- Rb2TeBr4I2 (I4/m): TASK hole mass (harmonic mean over directions) 1.258 m_e
- Sc3Co8Cu (#8), Co-site Ru (Ru_Co) (site 2 of 4), 1 out of 24: r2SCAN meta-GGA lattice constant a 8.366 Å, lattice constant b 4.836 Å, lattice constant c 8.398 Å, mean distance from the doped site to its 6 nearest neighbours 2.500 Å, change in volume per atom 1.074 %
- ordered ScTa0.5Nb0.5Ge (#115), (0 0 1) surface plane, film 14.7 angstroms in thickness: r2SCAN meta-GGA surface energy 1.09 J/m2
- Rh3CoGa4 (P4/mmm): DFT (PBEsol) energy of formation -0.61 eV/atom
- Hf5Ru4Co (#123), (1 0 1) surface plane, film 12.5 angstroms in thickness: HSE06 hybrid DFT work function 3.46 eV
- Ba3Hg10In (#12), Hg-site Sn (Sn_Hg) (10-fold site), 1 out of 20: r2SCAN meta-GGA density of states within about 0.4 eV of the Fermi level 0.462 states/eV per atom
- Co3CuAl4 (#123), (1 1 0) surface plane, film 4.0 angstroms in thickness: BEEF-vdW (remark: doubtful: it includes the strain energy of another functional's geometry) surface energy 2.04 J/m2
- Heusler Co2MnGa, Mn-site Sn (Sn_Mn), 1 out of 8: r2SCAN meta-GGA lattice constant a 5.729 Å, mean distance from the doped site to its 8 nearest neighbours 2.514 Å, change in volume per atom 2.719 %
- ordered Sn0.25Ge0.75Se0.25S0.25Te0.5 (#6): PET-OMat-S (machine-learned potential) bulk modulus 18 GPa
- LuTaO4 (lutetium tantalate) (#13), O-site Se (Se_O) (4-fold site), 1 out of 16: r2SCAN meta-GGA calculated widest gap near the Fermi level 3.566 eV, calculated gap between filled and empty levels 3.566 eV
- Ir4Pt5 (#139), (1 1 0) surface plane, film 11.7 angstroms in thickness: MACE-MPA-0 (machine-learned potential) surface energy 2.68 J/m2
- Zr2CoNi (#11), (0 1 0) surface plane, film 4.0 angstroms in thickness: DFT (PBEsol) surface energy 2.08 J/m2